Simulation summary

Formula & Symmetry & lab value & Theory & Static relative permittivity \\
\hline
rock-salt CaSe & Fm-3m & static permittivity = 7.8 & r²SCANh & 10.7 \\